DFT results

| crystal | space group | functional | reflectance at 633 nm [%] | contrast of the reflectance between polarisations at 633 nm [points] | redness a* less yellowness b* |
|---|---|---|---|---|---|
| Ba₄Zn₃Ga₅ | P6̄m2 | r2SCAN meta-GGA | 55 | 33 | 11.1 |